formula; space group; case; method; result
MnZrO3; R3c; temperature: 300, grain: 20; Boltzmann equation in r2SCAN+U; "average phonon linewidth-to-frequency ratio at 300 K from the Boltzmann transport equation with r2SCAN+U 2.60 %; wave-like tunneling fraction of the lattice thermal conductivity at 300 K from the Boltzmann transport equation with r2SCAN+U 6.00 %"
VMnCuO4; Cmcm; -; Boltzmann equation in r2SCAN+U; average phonon linewidth-to-frequency ratio at 300 K from the Boltzmann transport equation with r2SCAN+U 22.23 %